- Si (silicon): SCC-DFTB (tight binding) energy relative to the lonsdaleite structure -9.98 meV/atom
- Ge (germanium): r²SCAN (remark: doubtful: it includes the strain energy of another functional's geometry) energy relative to the lonsdaleite structure -17.34 meV/atom